Simulation summary

* Mo1 Se4 Zn1 [P2/c, No. 13]: PBEsol calculated energy gap 0.00 eV
* C1 O1 Ta1 V1 [P-6m2, No. 187]: PBEsol N(E) within ~0.2 eV of EF 0.685 states/eV per atom, average band velocity magnitude at EF 3.079 10⁵ m/s, direction-averaged Drude plasma frequency 4.409 eV, in-plane Drude plasma frequency 4.241 eV, Drude plasma frequency for light polarized along c 4.728 eV, ⟨ρλ⟩ (orientational average) 9.851 10⁻¹⁶ Ω m²